When a Cl atom (bonded to Si of the surface) of reacted Cl2 (split into CH3Cl (with CH3 from the slab, with no bond to the surface) and Cl (on Si)) on α-cristobalite SiO2(101) with a surface Si–CH3 density of 4.9 nm⁻² (coverage 0.61 per nm²) is calculated with PBEsol ΔSCF on r2SCAN+rVV10 geometries (remark: not checked against measurements; other products may be lower), the core-level Cl 2p3/2 binding-energy shift (relative to Cl bonded to Cl in gaseous Cl2) is -3.05 eV.
When the SiH2F2 adsorbate on a Si/Ti-terminated (131) slab of C54-type TiSi2 (bulk axes a < b < c) is calculated with r2SCAN+rVV10//rev-vdW-DF2 (remark: the same calculation in rev-vdW-DF2 missed its lab check on binding energies; some starts fell apart, so it may be short-lived), the harmonic free energy of adsorption at 10 Pa (200 °C) is -0.15 eV, the harmonic free energy of adsorption at 10 Pa (300 °C) is 0.11 eV and the harmonic free energy of adsorption at 10 Pa (400 °C) is 0.36 eV.
We ran r2SCAN+rVV10//rev-vdW-DF2 on CCHCO adsorbed on Ir(111) (remark: the same calculation in rev-vdW-DF2 missed its lab check) and found that its formation energy (against CH4(g), H2O(g) and H2(g)) is 3.87 eV.
When the band of the Si-H stretch of SiH3 bonded to Si (the lower in wavenumber of 2 such; one mode per cell) at the reacting site after the step Si2H6(g) → Si2H5* + H* (at neighbouring atoms of two dimers in one row (bare Ge and bare Ge)) on clean (2 × 1) Ge(001) surface (2.6 nm² cell) is calculated with GGA-PBEsol (remark: the product may have lower forms), the harmonic wavenumber is 2033 cm-1.
When dissociative electron attachment to gas-phase SiCl3(NCO) forming NCO⁻ and SiCl3 is calculated with CCSD(T)//ωB97X-D3(BJ) (remark: not checked against measurements), the thermochemical threshold energy at 0 K is 1.55 eV.
We ran r²SCAN on Pca2₁ ZrO2 with Gd on 6.25% and Ta on 6.25% of the cation sites (stress-free, one quasi-random Zr28Gd2Ta2O64 cell, single domain, axis 1 the long one and 3 along the polarization as counted from fluorite) (remark: not checked against measurements) and found that its elastic constant C44 is 83 GPa, its elastic constant C55 is 79 GPa and its elastic constant C66 is 116 GPa.
We ran r2SCAN+rVV10 on one W atom on free-standing pristine monolayer 1H-MoS2 (where it lands) and found that its Bader charge of W is 0.76 e, its Hirshfeld moment of W is 3.64 μB, its net spin moment is 6 μB, its shortest W-S distance is 2.36 Å and its shortest W-Mo distance is 2.98 Å.
When dissociative electron attachment to gas-phase InH(OH2) producing InH⁻ and H2O is calculated with CCSD(T)//ωB97X-D3(BJ) (remark: not checked against measurements), the thermochemical threshold energy at 0 K is -0.05 eV.
We ran HSE06 on r2SCAN geometries on an O atom (bonded to 3 In and 1 Zn; 2.57 Å from the defect) at an O vacancy holding one H (charge +1; as H on metal; the missing O was bonded to 3 In and 1 Zn; nearest metals Zn at 1.9 Å, In at 2.1 Å, In at 2.2 Å, In at 2.4 Å and In at 3.6 Å) in amorphous In-Ga-Zn oxide (In:Ga:Zn = 4:1:1) (remark: such values missed their lab check; a learned potential made the glass) and found that its quadrupole coupling C_Q of ¹⁷O is 4.66 MHz.
When the gas-phase reaction TiEt(NMe2)3 → Ti(NMe2)3 + Et is calculated with ωB97M(2)//PBE0-D3(BJ), the bond dissociation enthalpy at 298 K is 259.8 kJ/mol.
When a C atom (in C6H15O3Si; bonded to 2 H, O and C; C-O 1.44 Å, C-C 1.51 Å; one of 2 alike) of reacted Si(OEt)4 (split into C6H15O3Si (on W) and C2H5O (on W)) on adsorbate-free W (110) facet (coverage 0.88 per nm²) is calculated with PBEsol ΔSCF on r2SCAN+rVV10 geometries (remark: its lab check passed, but had no case like this; other products may be lower), the core-level C 1s binding energy (from the Fermi level, calibrated to one measured line) is 286.24 eV.
When acid hydrolysis of the Si–O bond in the low-k organosilicate cluster model Si(OSiH3)(CH3)2-OSiH3 by aqueous H3O⁺ (3 further explicit waters, etchant at 1 mol/L, associative path) is calculated with PBE0-D3(BJ)/SMD//B3LYP-D4 (remark: this method missed its lab check; probably too high, as the hydronium must stay beside the bond), the Gibbs energy barrier at 25 °C (largest rise from the reactants or any minimum reached first) is 90.5 kJ/mol and the log10 of the Eyring rate per bond in s⁻¹ (25 °C, 1 mol/L of etchant) is -3.1.
We ran r2SCAN with semicore states on an In atom (bonded to 5 O at 2.11 to 2.25 Å) in low-density amorphous InGaZnO4 (5.24 g/cm³) (defect-free, quenched sample 2) (remark: such values missed their lab check, which had only other elements; a learned potential made the glass; the sign means little, as η is near 1) and found that its quadrupole coupling C_Q of ¹¹⁵In is 259 MHz.
When an O atom (bonded to 3 In and 1 Zn; 3.58 Å from the defect) at an O vacancy (charge +2; the missing O was bonded to 3 In; nearest metals In at 2.1 Å, In at 2.3 Å, In at 2.5 Å, In at 2.9 Å and In at 3.4 Å) in amorphous In-Ga-Zn oxide (In:Ga:Zn = 10:1:1) is calculated with r²SCAN (remark: not checked against measurements; a learned potential made the glass; without the cell's charged background, about 0.2 eV higher per unit of positive charge; with the core hole its sign may differ), the initial-state O 1s binding-energy shift (relative to its element's mean in the defect-free film) is 0.47 eV and the initial-state O 1s binding-energy shift (relative to the same atom without the defect) is -0.08 eV.
When gaseous Zr(SiCl3)Cl3 (name: trichloro(trichlorosilyl)zirconium) is calculated with ωB97M-V//ωB97X-D3(BJ), the Cl 3p share of the orbital emptied by vertical ionization is 43 %, the Zr 4d share of the orbital emptied by vertical ionization is 22 %, the Si 3p share of the orbital emptied by vertical ionization is 16 %, the Si 3s share of the orbital emptied by vertical ionization is 8 %, the Zr 5s share of the orbital emptied by vertical ionization is 5 % and the share of the orbital emptied by vertical ionization that lies outside the free atoms' occupied shells is 6 %.
When gaseous RuI4 (name: ruthenium tetraiodide) is calculated with r2SCAN-D4//ωB97X-D3(BJ) (remark: not checked against measurements; a ground state's spin is unsure), the adiabatic electron affinity is 3.59 eV.
We ran HSE06-D3(BJ)//r2SCAN+rVV10 on the reaction Hf(NMe2)4 → HfC8H24N4(H)* (in which the surface's O-H bond parts, with what it took from the surface in brackets; Hf(NMe2)4 = tetrakis(dimethylamido)hafnium) at a full inhibitor layer of hexamethyldisilazane (bound by SiMe3(NHSiMe3) + H* → SiC3H9* + SiC3H11N; 2.5 per nm²) on non-crystalline HfO2 with 6.7 surface OH groups per square nanometer (1.19 nm² cell) (remark: not checked against measurements; one patch of a glass that a learned potential made) and found that its transition-state energy (relative to the separated reactants) is -0.50 eV, its activation barrier (from the adsorbed state) is 0.43 eV and its shift of the transition-state energy by the inhibitor (inhibited less uninhibited surface, each at its best site) is 1.98 eV.
We ran optB88-vdW//r2SCAN+rVV10 on the reaction RuO4 → RuO4* (in which the surface's Si-N bond parts) at a full inhibitor layer of 1,2,4-triazole (bound by triazole + NH2* → C2H2N3* + NH3; 3.4 per nm²), less one molecule per cell, on a-Si3N4 with 4.3 NH2/nm² and 4.3 NH/nm² (1.16 nm² cell) (remark: not checked against measurements; from a constrained structure, not a true saddle; its edge-sharing tetrahedra may be unusually reactive; one patch of a glass that a learned potential made; the slab has a lower form) and found that its transition-state energy (relative to the separated reactants) is 2.78 eV, its activation barrier (from the adsorbed state) is 3.49 eV and its shift of the transition-state energy by the inhibitor (inhibited less uninhibited surface, each at its best site) is 2.59 eV.
We ran HSE on a Ge substitutional on N (GeN) in AlN (aluminium nitride) (charge +1, spin 1, about Cs symmetry, nucleus: Ge with 4 Al at 2.28 to 2.42 Å, part of the defect and with the most spin) (remark: the isotropic part lacks core polarization) and found that its principal ⁷³Ge hyperfine value (smallest in size) is -6.61 MHz, its principal ⁷³Ge hyperfine value (middle in size) is -7.93 MHz and its principal ⁷³Ge hyperfine value (largest in size) is 41.9 MHz.
We ran r2SCAN+rVV10 on a free-standing (001) slab of tetragonal (P42/nmc) ZrO2 with 6 cation layers (indexed on a 3.6 × 3.6 × 5.2 Å cell, with 2 × (O added as a peroxide) on each face per 26 Å² cell) (remark: not checked against measurements) and found that its surface stress along the cell's 5.08 Å edge (positive if tensile) is -0.33 N/m, its surface stress perpendicular to the cell's 5.08 Å edge (positive if tensile) is -0.33 N/m and its magnitude of the shear surface stress along the cell's 5.08 Å edge is 8.88 N/m.
When a (110) superlattice of perovskite SrTiO3 and CaHfO3 (1 and 1 cation planes in turn, stress-free, space group Ccc2, pseudocubic axes a ≤ b) is calculated with r2SCAN+rVV10 (remark: not checked against measurements), the lattice constant a is 3.923 Å, the lattice constant b is 3.923 Å, the lattice constant c is 4.029 Å, the volume per formula unit is 62.01 Å³, the mean bond angle at the anions that join octahedra is 154.2 degrees and the largest deviation of a cell angle from 90° is 0.1 degrees.
When the surface reaction CC(O)CHC(C)O_ads → CC(O)CHCO_ads + C_ads over Mo(111) is calculated with harmonic transition-state theory on rev-vdW-DF2 (remark: this method missed its lab check on barriers), the log10 of the forward rate constant in s⁻¹ (200 °C) is 4.2, the log10 of the forward rate constant in s⁻¹ (300 °C) is 5.8, the log10 of the forward rate constant in s⁻¹ (400 °C) is 7.0 and the log10 of the backward rate constant in s⁻¹ (300 °C, per site at unit coverages) is 3.8.
We ran PBE0-D3(BJ) on the gas-phase reaction AsBr3 → AsBr2 + Br and found that its bond dissociation enthalpy at 298 K is 247.8 kJ/mol and its reaction entropy at 298 K and 1 bar is 138 J/(mol K).
When Al(C2H5)3 adsorbed on Al-terminated θ-CuAl2(001) precovered with 15.7 Al per nm² (1.46 nm² cell) is calculated with RPBE//rev-vdW-DF2 (remark: the same calculation in rev-vdW-DF2 missed its lab check on clean surfaces), the adsorption energy (negative if bound) is 0.08 eV and the change in adsorption energy from the clean surface (positive if weaker) is 0.09 eV.
When a Zn atom (neighbours O at 1.92, 1.93 and 1.93 Å; nearest metal Zn at 2.91 Å; 2.05 Å from the defect) at an O vacancy (charge +1; the missing O was bonded to 4 Zn; nearest metals Zn at 1.8 Å, Zn at 2.0 Å, Zn at 2.1 Å, Ga at 2.9 Å and Zn at 3.0 Å) in amorphous Ga-Zn mixed oxide with a molar Ga-to-Zn ratio of 1:2 is calculated with r²SCAN (remark: a learned potential made the glass; this form is never the stable one in HSE06), the net s spin on the atom (in its PAW sphere) is 0.013 electrons, the net p spin on the atom (in its PAW sphere) is 0.016 electrons and the net d spin on the atom (in its PAW sphere) is 0.006 electrons.
We ran scalar-relativistic CCSD(T) on the Fe–Pd pair (neutral atoms, isolated) (lowest electronic state found, classical scattering by the repulsive part of the potential, by centre-of-mass energy) (remark: not checked against measurements; less sure, as one determinant describes the pair poorly) and found that its momentum-transfer cross section (at 100 eV) is 3.87 Å², its momentum-transfer cross section (at 300 eV) is 2.44 Å², its momentum-transfer cross section (at 1000 eV) is 1.38 Å² and its momentum-transfer cross section (at 3000 eV) is 0.746 Å².
When the reaction Si-O + NH3 → Si-NH2 + H-O of one molecule with one Si-O bond in glassy Si2N2O (at one 1.61 Å bond picked as typical, with the attacked Si bonded to 1 O and 3 N, and the leaving O to 2 Si at an angle of 163° to the bond) is calculated with PBE0-D3(BJ) on r2SCAN+rVV10 geometries (remark: a learned potential made the glass; the highest of 2 saddles; a higher saddle may lie on the way), the theoretical gap of the cell at Γ (at the transition state) is 5.51 eV.
We ran DD-RSH-CAM on the Co interstitial (Co(i)) in AlSb (aluminium antimonide) (remark: a lower state may be missing; spin-orbit coupling matters here, and is left out; less sure for a partly filled d or f shell; this method missed its lab check) and found that its transition level above valence band (+1/0) is 1.36 eV and its transition level below conduction band (+1/0) is 0.43 eV.
When an H atom in an interstitial position near the boundary between monoclinic ZrO2(001) and amorphous SiO2 (4.7 Å into the monoclinic ZrO2 from interface 1, bonded to 1 O at charge +1, bonded to 3 Zr at charge -1) is calculated with r²SCAN (remark: one site in one model; the same calculation in HSE06 missed its lab check), the transition level above valence band of monoclinic ZrO2 (+1/-1) is 3.20 eV.
We ran rev-vdW-DF2//r2SCAN+rVV10 on Hf(NO3)4 adsorbed on bare (0001) face of cobalt (0.84 nm² cell) (remark: this method missed its lab check on desorption; a lower, reacted state exists) and found that its molecular adsorption energy (negative if bound) is -2.06 eV.
When the gas-phase reaction [Ti(OEt)4]2 → 2 Ti(OEt)4 is calculated with r2SCAN-D4//PBE0-D3(BJ) (remark: not checked against measurements), the dissociation enthalpy at 298 K is 108.8 kJ/mol.
We ran RPBE on r2SCAN geometries on the I2 stacking fault on (0001) in Hf [P63/mmc] (under 2% tensile biaxial strain in the plane) (remark: not checked against measurements) and found that its fault energy is 315 mJ/m².